When Y8Al (1 0 1) (I4/mmm, tetragonal) (d_slab = 8.7 Å) is calculated with r2SCAN, the density of states within about 0.2 eV of the Fermi level is 1.549 states/eV per atom.

When the (001) surface of Rh4InSe8 (F-43m) (5.3 Å film) is calculated with BEEF-vdW, the density of states within about 0.2 eV of the Fermi level is 0.671 states/eV per atom.

When Sc4SiSe3 (I4/mmm, tetragonal) is calculated with r²SCAN+SOC, the density of states within about 0.2 eV of the Fermi level is 0.398 states/eV per atom.

We ran LDA on SrNbIr (1 0 0) (P4/nmm, tetragonal) (d_slab = 11.3 Å) and found that its density of states within about 0.2 eV of the Fermi level is 1.062 states/eV per atom.

When Sr6GeN2 (1 1 0) (C2/m, monoclinic) (d_slab = 9.5 Å) is calculated with r2SCAN, the density of states within about 0.2 eV of the Fermi level is 0.591 states/eV per atom.

When Sc2TiZn3 (1 1 0) (P4/mmm, tetragonal) (d_slab = 6.9 Å) is calculated with HSE06, the density of states within about 0.2 eV of the Fermi level is 0.735 states/eV per atom.

We ran r²SCAN+rVV10 on the (110) surface of Ni3Te2Se4 (C2/m) (14.4 Å film) and found that its density of states within about 0.2 eV of the Fermi level is 0.618 states/eV per atom.

When ZrCu2Ga (1 1 0) (Fm-3m, cubic) (d_slab = 8.7 Å) is calculated with r2SCAN, the density of states within about 0.2 eV of the Fermi level is 0.403 states/eV per atom.